Calculations on Cu8In7CrSe8S8 (C2, No. 5) with r2SCANh yield a mass per unit volume of 5.21 g/cc and a decomposition energy (negative if stable) of 42 meV per atom.